6-layer MoS2 in the AbA/BcB/AbA/BcB/CaC/AbA stacking order (stacking written from the bottom layer up, anion sites capitalized) was studied in rev-vdW-DF2 with spin-orbit coupling (remark: not checked against measurements), where its share of the conduction band minimum on layer 5 from the bottom equals 6 % and its share of the conduction band minimum on layer 6 from the bottom equals 1 %.
Within r²SCAN+rVV10, a 6-layer stack of BN in Ab Bc Ca Ab Ca Ab stacking (stacking written from the bottom layer up, anion sites capitalized) (remark: not checked against measurements) is found to have a share of the conduction band minimum on layer 5 from the bottom of 12 % and a share of the conduction band minimum on layer 6 from the bottom of 3 %.
Within r²SCAN+rVV10, a WS2 multilayer of 6 layers in the AbA BcB AbA CaC AbA BcB stacking order (stacking written from the bottom layer up, anion sites capitalized) (remark: not checked against measurements) is found to have a share of the conduction band minimum on layer 5 from the bottom of 20 % and a share of the conduction band minimum on layer 6 from the bottom of 5 %.
Within rev-vdW-DF2 with spin-orbit coupling, 6-layer WSe2 in the AbA CaC AbA BcB CaC AbA stacking sequence (stacking written from the bottom layer up, anion sites capitalized) (remark: not checked against measurements) is found to have a share of the conduction band minimum on layer 5 from the bottom of 3 % and a share of the conduction band minimum on layer 6 from the bottom of 0.00 %.